Task: estimate the PBE+D3(BJ) result for a two-dimensional structure of SnCuO2 (space group P4mm) (2 ML) (remark: doubtful).
Answer: energy of cleavage 0.39 J m-2

Task: estimate the GGA-PBEsol result for a neutral Si vacancy defect in Ge3Si (space group R-3m) (Ge-rich case, periodic cell with 32 atoms) (remark: doubtful).
Answer: defect formation energy 2.09 eV

Q: What does PET-OMat-S (machine-learned potential) give for a neutral N-on-As antisite (site 1 of 3) in B2NAs (space group Pm) (pure-element reservoirs, 24-atom supercell)?
A: The defect formation energy is -2.29 eV.

Measurements on CoP (Pnma) find a formation enthalpy of -35 kcal/mol (298 K).
Task: estimate the vdW-DF2 result for MnP-type cobalt monophosphide.
Answer: formation energy -0.28 eV atom⁻¹

Task: estimate the r²SCAN result for a neutral Ge vacancy defect (next to 4 Si) in SnGe5Si2 (space group P3m1) (supercell of 32 atoms).
Answer: electronic density of states near the Fermi level (within about 0.4 eV) 0.171 states/eV per atom

Task: estimate the GGA-PBEsol result for LuYO3 (space group P3m1).
Answer: calculated direct gap Eg,dir 4.407 eV

Q: What does r²SCAN give for Hf substituting for Y in YSi2 (space group P6/mmm) (1 in 12)?
A: The electronic density of states near the Fermi level (within about 0.4 eV) is 0.489 states/eV per atom.

Task: estimate the LDA result for SnGeSiC (space group Pmn21) (remark: doubtful: it includes the strain energy of another functional's geometry).
Answer: enthalpy of mixing ΔH_mix from the Pmn21 end members Ge2SiC and Sn2SiC -17.55 meV per atom